Calculated properties

AuAsO₄ in I-4, no. 82, (100) surface plane, 6.0 Å film by HSEsol+SOC → IP 8.81 eV
Ba₂ThCu₂Se₅ in C2/m, no. 12, (010) surface plane, 6.3 Å film by DFT-r2SCAN → IP 3.75 eV